According to rev-vdW-DF2 on r²SCAN+rVV10 geometries, an isolated Ti atom on suspended defect-free single-layer 2H-MoS2, strained 6% biaxially in tension (remark: not checked against measurements; may not be converged; a trap on the path costs more to leave; the highest hop lies on one face, not in the crossing) has a cross-layer diffusion barrier starting at the landing site of 0.52 eV. At the rev-vdW-DF2 on r²SCAN+rVV10 geometries level, one Co atom on a free-standing 1H-WSe2 sheet with a WSe3 vacancy complex cut from the top side, three Se neighbours of the missing W being absent (remark: not checked against measurements; assumes that the spin changes freely; leaving the opening costs more; this method shows no barrier at that structure) shows a bottom-to-top penetration barrier (Eb) from the as-landed adsorbed state of -0.03 eV. According to rev-vdW-DF2 on r²SCAN+rVV10 geometries, lone Mo adatom on a suspended 1H-MoS2 sheet, one layer thick, strained 6% in biaxial tension, with two nearest S vacancies on opposite surfaces (remark: not checked against measurements; assumes that the spin changes freely; leaving the opening costs more) has a cross-layer diffusion barrier starting at the landing site of 0.93 eV. At the r²SCAN+rVV10 level, a single Sn atom on freestanding monolayer h-BN with a single B vacancy whose 3 rim atoms are exchanged for O (remark: not checked against measurements; assumes that the spin changes freely) shows a cross-layer diffusion barrier starting at the landing site of 4.83 eV. At the HSE06+rVV10 on r²SCAN+rVV10 geometries level, one Au atom on a free-standing 1H-WS2 sheet with a WS3 vacancy complex cut from the top side, three S neighbours of the missing W being absent (remark: not checked against measurements; from below, a trap on the path costs more to leave; leaving the opening costs more) shows a penetration barrier from above, relative to the landing site of 0.39 eV and a bottom-to-top penetration barrier (Eb) from the as-landed adsorbed state of 0.28 eV. According to RPBE on r²SCAN+rVV10 geometries, one Ir atom on free-standing monolayer 1H-MoS2 with one S vacancy in the top face, under 6% biaxial tensile strain (remark: not checked against measurements) has a penetration barrier from above, relative to the landing site of 1.53 eV and a bottom-to-top penetration barrier (Eb) from the as-landed adsorbed state of 0.87 eV. At the HSE06+rVV10 on r²SCAN+rVV10 geometries level, one Mg atom on a free-standing pristine ZrS2 monolayer with the octahedral 1T structure (remark: not checked against measurements; may not be converged) shows a cross-layer diffusion barrier starting at the landing site of 3.58 eV. At the HSE06-D3(BJ) on r²SCAN+rVV10 geometries level, the system of one O atom and a single unsupported 1H-MoS2 sheet without defects (remark: r2SCAN+rVV10 missed the one such barrier measured; bonds of the sheet break open; partly strain, at r2SCAN+rVV10's lattice constant) shows a barrier height for translocation through the sheet starting from where it lands of 3.85 eV, a ΔE from the free atom to the saddle point for through-sheet diffusion of 0.64 eV and an energy relative to ½ O2 (at the transition state for passing through) of 3.32 eV. At the HSE06+rVV10 on r²SCAN+rVV10 geometries level, single Ir atom on free-standing ML h-BN with an N-rich 5-7 tilt grain boundary (N-N bonds, misorientation 21.8°) (remark: not checked against measurements; a trap on the path costs more to leave; from below, a trap on the path costs more to leave; the highest hop lies on one face, not in the crossing) shows a penetration barrier from above, relative to the landing site of 1.36 eV and a bottom-to-top penetration barrier (Eb) from the as-landed adsorbed state of 1.63 eV. According to rev-vdW-DF2 on r²SCAN+rVV10 geometries, single Pt adatom on a free-standing pristine GaS monolayer (remark: not checked against measurements; a trap on the path costs more to leave) has a cross-layer diffusion barrier starting at the landing site of 0.90 eV. At the r²SCAN+rVV10 level, single Zn atom on suspended single-layer 1T-SnS2 with one V_S in the top face (remark: not checked against measurements; may not be converged; a trap on the path costs more to leave; from below, a trap on the path costs more to leave) shows a penetration barrier from above, relative to the landing site of 0.32 eV and a bottom-to-top penetration barrier (Eb) from the as-landed adsorbed state of 0.68 eV. At the HSE06+rVV10 on r²SCAN+rVV10 geometries level, one Au atom on free-standing monolayer 1H-MoTe2 with one Te vacancy in the upper face (remark: not checked against measurements; from below, a trap on the path costs more to leave) shows a penetration barrier from above, relative to the landing site of 2.84 eV and a bottom-to-top penetration barrier (Eb) from the as-landed adsorbed state of 0.10 eV. At the rev-vdW-DF2 on r²SCAN+rVV10 geometries level, one Ag atom on free-standing pristine hexagonal bilayer SiO2 (remark: not checked against measurements) shows a cross-layer diffusion barrier starting at the landing site of 0.66 eV and a trans-sheet penetration energy barrier measured from the deepest adsorption or binding site of 0.63 eV. According to HSE06+rVV10 on r²SCAN+rVV10 geometries, one In atom on free-standing pristine monolayer 1T-PtSe2 (remark: not checked against measurements; a trap on the path costs more to leave) has a cross-layer diffusion barrier starting at the landing site of 1.83 eV. According to rev-vdW-DF2 on r²SCAN+rVV10 geometries, one Ni adatom on free-standing monolayer h-BN with a four-atom hole (one N and its three neighbours) whose 6 rim atoms each carry one H (remark: not checked against measurements; a trap on the path costs more to leave) has a cross-layer diffusion barrier starting at the landing site of 0.37 eV. At the HSE06+rVV10 on r²SCAN+rVV10 geometries level, single Cr atom on freestanding 1T-TiS2 monolayer with two S vacancies at nearest sites on opposite faces (remark: not checked against measurements; the empty opening is metastable; assumes that the spin changes freely) shows a cross-layer diffusion barrier starting at the landing site of 1.53 eV. At the HSE06+rVV10 on r²SCAN+rVV10 geometries level, one Sb atom on free-standing pristine monolayer 1T-PtSe2 (remark: not checked against measurements; a trap on the path costs more to leave) shows a cross-layer diffusion barrier starting at the landing site of 2.25 eV. At the HSE06+rVV10 on r²SCAN+rVV10 geometries level, one Sn atom on a free-standing 1H-MoS2 sheet with a MoS3 vacancy complex cut from the top side, three S neighbours of the missing Mo being absent (remark: not checked against measurements; leaving the opening costs more) shows a penetration barrier from above, relative to the landing site of 0.38 eV and a bottom-to-top penetration barrier (Eb) from the as-landed adsorbed state of 0.47 eV. At the RPBE on r²SCAN+rVV10 geometries level, an isolated Pd atom on suspended defect-free single-layer 2H-WSe2, strained 4% biaxially in tension (remark: not checked against measurements) shows a cross-layer diffusion barrier starting at the landing site of 2.59 eV. According to rev-vdW-DF2 on r²SCAN+rVV10 geometries, one Pd atom on free-standing pristine graphene, at 6% biaxial tension (remark: not checked against measurements) has a cross-layer diffusion barrier starting at the landing site of 5.66 eV. At the r²SCAN+rVV10 level, single Ta atom on free-standing monolayer 1H-WSe2 with a V_WSe6 vacancy complex (one W and its six Se neighbours missing) (remark: not checked against measurements; may not be converged; the empty opening is metastable; leaving the opening costs more) shows a cross-layer diffusion barrier starting at the landing site of 0.74 eV. According to HSE06+rVV10 on r²SCAN+rVV10 geometries, single Cu atom on freestanding 1H-MoTe2 monolayer with one Te vacancy in the top Te layer (remark: not checked against measurements; the highest hop lies on one face, not in the crossing) has a penetration barrier from above, relative to the landing site of 1.87 eV and a bottom-to-top penetration barrier (Eb) from the as-landed adsorbed state of 0.41 eV. According to rev-vdW-DF2 on r²SCAN+rVV10 geometries, one indium atom on an unsupported 1H-WSe2 monolayer with two neighbouring columns of selenium removed (remark: not checked against measurements; the highest hop lies on one face, not in the crossing; leaving the opening costs more) has a cross-layer diffusion barrier starting at the landing site of 1.23 eV. At the HSE06+rVV10 on r²SCAN+rVV10 geometries level, single W atom on freestanding 1H-MoTe2 monolayer with one Te vacancy in the top Te layer (remark: not checked against measurements; from below, a trap on the path costs more to leave; assumes that the spin changes freely) shows a penetration barrier from above, relative to the landing site of 4.33 eV.